Computed values

Calculations on Nb3MoCu2Al6 [P3m1] with optB88-vdW yield a density of states within about 0.4 eV of the Fermi level of 0.353 states/eV per atom.
With r2SCAN meta-GGA, we obtain for a neutral indium self-interstitial in MgLa2InN [P4/mmm] (30 atoms per supercell) a largest shift of a host atom of 1.243 Å.
Calculations on the (010) surface of Ag2Cu2TeO6 [C2/m] (4.4 Å film) with DFT (PBEsol) (remark: not the ground state) yield a work function of 5.45 eV.
With DFT (PBEsol), we obtain for the (110) surface of Y4CoAg [C2/c] (13.5 Å film) a surface energy of 0.92 J/m².
With SOGGA, we obtain for a neutral tin vacancy (next to 2 Ge and 2 Si) in Sn2Ge5Si [Pm] (32 atoms per supercell) a density of states within about 0.4 eV of the Fermi level of 0.246 states/eV per atom.
With DFT (PBEsol), we obtain for the (100) surface plane of V8Ir [I4/mmm] (film 17.8 angstroms in thickness) a surface energy of 3.22 J/m².
Calculations on Ga2ScAlO6 [R3] with r2SCAN meta-GGA yield a transverse speed of sound in a polycrystal of 4.483 km/s and an elastic Debye temperature of 693.7 K.
Calculations on the (101) surface plane of Sc4TiIn5 [P4/mmm] (film 9.3 angstroms in thickness) with SOGGA yield a calculated band gap of 0.00 eV.